HSE run on bixbyite Sc2O3, interstitial hafnium diffusion, q=+2, unpaired electrons: 2 finished: E_mig for 3D diffusion = 2.24 eV
r²SCAN run on SrIn3 [P63/mmc], (10-10) surface, ending in 2 In over In finished: work function = 3.93 eV